DFT results

| crystal | system | method | remark | result |
|---|---|---|---|---|
| InP:Mn (F-43m, N_Mn = 6.1×10²⁰ cm⁻³, 3.12% of In sites) | periodic neutral dopants, r2SCAN+rVV10 lattice of the undoped material, dopant site symmetry -43m, SOC not included | TASK on r²SCAN geometries | the same calculation in HSE06 missed its lab check | rise of the absorption edge (undoped host with as many holes in rigid bands) 0.329 eV; optical effective mass (undoped host with as many holes in rigid bands) 0.497 m_e; unscreened plasma energy (undoped host with as many holes in rigid bands) 1.30 eV |
| bulk Ge (Fd-3m) containing Zn_Ge defects at a site fraction of 1.56% (6.8×10²⁰ cm⁻³) | non-SOC calculation, ordered array of neutral impurities, host at its undoped r2SCAN lattice constants, conduction band edge defined at L | TASK on r²SCAN geometries | the same calculation in HSE06 missed its lab check | rise of the absorption edge (undoped host with as many holes in rigid bands) 0.974 eV; optical effective mass (undoped host with as many holes in rigid bands) 0.297 m_e; unscreened plasma energy (undoped host with as many holes in rigid bands) 2.52 eV |
| ZnSe:I (F-43m, N_I = 6.9×10²⁰ cm⁻³, 3.12% of Se sites) | periodic dopants in charge state q = 0, undoped lattice parameters from r2SCAN, w/o SOC | LAK on r²SCAN geometries | the same calculation in HSE06 missed its lab check | rise of the absorption edge (undoped host with as many electrons in rigid bands) 1.198 eV; optical effective mass (undoped host with as many electrons in rigid bands) 0.399 m_e; unscreened plasma energy (undoped host with as many electrons in rigid bands) 1.54 eV |
| CdTe:Br (F-43m, N_Br = 9.0×10²⁰ cm⁻³, 6.25% of Te sites) | periodic impurity array (q = 0), undoped r2SCAN+rVV10 latt. params., w/o SOC | r2SCAN | the same calculation in HSE06 missed its lab check; the sampled k-points may miss some valleys | rise of the absorption edge (undoped host with as many electrons in jellium) 1.258 eV; optical effective mass (undoped host with as many electrons in jellium) 0.367 m_e; unscreened plasma energy (undoped host with as many electrons in jellium) 1.84 eV |
| β-Ga2O3 (C2/m) with Ta on 8.33% of the Ga sites (3.2×10²¹ cm⁻³) | periodic array of neutral dopants, site beside 6 O, at the undoped r2SCAN lattice, site symmetry m, no spin-orbit coupling | HSE06 on r²SCAN geometries | this method missed its lab check; dopant states pin the Fermi level, so the carrier count is an estimate | rise of the absorption edge (undoped host with as many electrons in rigid bands) 1.573 eV; optical effective mass (undoped host with as many electrons in rigid bands) 0.498 m_e; unscreened plasma energy (undoped host with as many electrons in rigid bands) 2.37 eV |
| GaSb:Mg (F-43m, [Mg] = 1.1×10²¹ cm⁻³, 6.25% of the Ga sublattice) | periodic impurity array (q = 0), undoped r2SCAN+rVV10 latt. params., w/o SOC | HSE06 on r²SCAN geometries | this method missed its lab check | rise of the absorption edge (undoped host with as many holes in rigid bands) 0.694 eV; optical effective mass (undoped host with as many holes in rigid bands) 0.349 m_e; unscreened plasma energy (undoped host with as many holes in rigid bands) 2.08 eV |
| InSb:S (F-43m, N_S = 2.3×10²⁰ cm⁻³, 1.56% of Sb sites) | periodic impurity array (q = 0), undoped r2SCAN+rVV10 latt. params., w/o SOC | r2SCAN | the same calculation in HSE06 missed its lab check; the sampled k-points may miss some valleys | rise of the absorption edge (undoped host with as many electrons in jellium) 0.886 eV; optical effective mass (undoped host with as many electrons in jellium) 0.160 m_e; unscreened plasma energy (undoped host with as many electrons in jellium) 1.39 eV |
| InGaZnO4 (space group R3m) doped with 1.4×10²¹ cm⁻³ Te on 11.1% of the In sites | crystal with separate Ga and Zn layers, neutral dopants in a periodic supercell, undoped r2SCAN lattice parameters, Cs site symmetry, without SOC | TASK on r²SCAN geometries | the same calculation in HSE06 missed its lab check; another form is close in energy, and other methods may prefer it | rise of the absorption edge (undoped host with as many electrons in rigid bands) 1.265 eV; optical effective mass (undoped host with as many electrons in rigid bands) 0.476 m_e; unscreened plasma energy (undoped host with as many electrons in rigid bands) 1.99 eV |
| InSb:Te (F-43m, N_Te = 9.0×10²⁰ cm⁻³, 6.25% of Sb sites) | periodic impurity array (q = 0), undoped r2SCAN+rVV10 latt. params., w/o SOC | TASK on r²SCAN geometries | the same calculation in HSE06 missed its lab check; the sampled k-points may miss some valleys | rise of the absorption edge (undoped host with as many electrons in jellium) 1.194 eV; optical effective mass (undoped host with as many electrons in jellium) 0.213 m_e; unscreened plasma energy (undoped host with as many electrons in jellium) 2.41 eV |
| ZnSe:P (F-43m, [P] = 1.4×10²¹ cm⁻³, 6.25% of the Se sublattice) | periodic dopants in charge state q = 0, undoped lattice parameters from r2SCAN, w/o SOC | HSE06 on r²SCAN geometries | this method missed its lab check | rise of the absorption edge (undoped host with as many holes in rigid bands) 0.441 eV; optical effective mass (undoped host with as many holes in rigid bands) 0.693 m_e; unscreened plasma energy (undoped host with as many holes in rigid bands) 1.65 eV |
| MgZnO2 (Pmc21) with Si on 6.25% of the Mg sites (1.3×10²¹ cm⁻³) | ordered alloy, periodic array of neutral dopants, at the undoped r2SCAN lattice, no spin-orbit coupling | LAK on r²SCAN geometries | the same calculation in HSE06 missed its lab check | rise of the absorption edge (undoped host with as many electrons in rigid bands) 1.577 eV; optical effective mass (undoped host with as many electrons in rigid bands) 0.596 m_e; unscreened plasma energy (undoped host with as many electrons in rigid bands) 2.47 eV |
| ZnSe:Cl (F-43m, N_Cl = 6.9×10²⁰ cm⁻³, 3.12% of Se sites) | periodic dopants in charge state q = 0, undoped lattice parameters from r2SCAN, w/o SOC | r2SCAN | the same calculation in HSE06 missed its lab check; the sampled k-points may miss some valleys | rise of the absorption edge (undoped host with as many electrons in jellium) 1.274 eV; optical effective mass (undoped host with as many electrons in jellium) 0.390 m_e; unscreened plasma energy (undoped host with as many electrons in jellium) 1.56 eV |
| GaSb (F-43m) with Se on 3.12% of the Sb sites (5.5×10²⁰ cm⁻³) | periodic array of neutral dopants, at the undoped r2SCAN+rVV10 lattice, no spin-orbit coupling | TASK on r²SCAN geometries | the same calculation in HSE06 missed its lab check | rise of the absorption edge (undoped host with as many electrons in rigid bands) 0.606 eV; optical effective mass (undoped host with as many electrons in rigid bands) 0.176 m_e; unscreened plasma energy (undoped host with as many electrons in rigid bands) 2.08 eV |
| wurtzite CdSe, space group P6₃mc (No. 186), doped with I at 1.39% of the Se sites (2.4×10^20 cm^-3) | periodic impurity array (q = 0), undoped r2SCAN+rVV10 latt. params., w/o SOC | LAK on r²SCAN geometries | the same calculation in HSE06 missed its lab check | rise of the absorption edge (undoped host with as many electrons in rigid bands) 0.829 eV; optical effective mass (undoped host with as many electrons in rigid bands) 0.269 m_e; unscreened plasma energy (undoped host with as many electrons in rigid bands) 1.12 eV |